With DFT (r2SCAN), we obtain for CaBiSbO6 in P-31c a formation enthalpy of -1.8 eV/atom. With DFT (r2SCAN), we obtain for Ca4ScIn5 in P4/mmm an average Bader volume per Ca atom of 15.4 Å^3, an average Bader volume per Sc atom of 14.1 Å^3 and an average Bader volume per In atom of 38.8 Å^3. With DFT (r2SCAN), we obtain for Y3Ru3Ga8 in Immm a formation enthalpy of -0.6 eV/atom. With DFT (r2SCAN), we obtain for YFeB14 in Imma a maximum ρλ over the transport axes of 96.8 ×10⁻¹⁶ Ω m². With DFT (r2SCAN), we obtain for Cr2Pt9Au in P4/mmm a net spin moment of 0.0 μB per atom. With r²SCAN+rVV10 shifted to the HSE06 gap, we obtain for Ba2ZnS3 in Pnma a zero-frequency electronic refractive index of 2.24, an optical dielectric constant of 5.00, an index of refraction at 589 nm of 2.33, an optical anisotropy Δn in the long-wavelength limit of 0.026, a birefringence value (Δn) at λ = 589 nm of 0.039 and a V-number of 17. With r²SCAN+rVV10, we obtain for C20S2F14 in C2/m an electron effective mass for density of states calculations of 2.2 m_e, a conduction band effective density of states N_c at room temperature of 8.1e+19 cm^-3, an energy distance from the lowest conduction band to the next of 1.29 eV, an effective mass of holes of 7.4 m_e, a density of states effective mass of holes of 5.3 m_e and a valence band effective density of states N_v at room temperature of 3.1e+20 cm^-3. With r²SCAN+U, we obtain for KCaMoF6 in P-31c an avg. spin mag. moment per Mo (own + induced) of 3 Bohr magnetons. Calculations on ScPd2 in Pnma with DFT (r2SCAN) yield a formation enthalpy of -0.9 eV/atom. With DFT (r2SCAN), we obtain for Mg3HfZr in P63mc an energy width ΔE of the hyperbolic window of 0.00 eV and an interband ε_2 averaged over 800–2500 nm of 62. With DFT (r2SCAN), we obtain for Y3Ni4Zn2 in C2/m a n(Y 4d) per atom summed over filled states of 2.3, a band center ε_4d − E_F of occupied Y states of -2.20 eV, a n(Ni 3d) per atom summed over filled states of 8.9, a band center ε_3d − E_F of occupied Ni states of -1.90 eV, a n(Zn 3d) per atom summed over filled states of 9.9 and a band center ε_3d − E_F of occupied Zn states of -7.30 eV. With hybrid DFT (HSE06), we obtain for Cs2CmNb2O7 in Cmcm a calculated band-gap energy of 0.5 eV. Calculations on PuIBrCl in Imm2 with r²SCAN+rVV10 yield a VBM-referenced center of mass of the occupied Br 4p partial DOS of -2.97 eV, a n(Cl 3p) per atom summed over filled states of 5.3 and a VBM-referenced center of mass of the occupied Cl 3p partial DOS of -3.44 eV. Calculations on C4H3ClO4 in P2_1/c with r²SCAN+rVV10 shifted to the HSE06 gap yield a n(589 nm) at 36° from c of 1.67, a refractive index n_b at 589 nm of 1.69 and an index of refraction at 589 nm along a principal axis tilted 33° from a of 1.75. With hybrid DFT (HSE06), we obtain for Na2Pd(NO2)4 in Pna2_1 a calculated band-gap energy of 3.7 eV. With DFT (r2SCAN), we obtain for Hf2ZrSb in Cmcm an unscreened free-electron (Drude) plasma energy of 3.06 eV, a minimum principal-axis bare plasma energy ħω_p,min of 1.61 eV, an energy of the lowest plasmon mode of 17.31 eV, a −ε′/ε″ (633 nm) of 0.06, a total solar absorptance of an opaque surface of 45 % and a T_lum (film thickness 10 nm) of 23 %.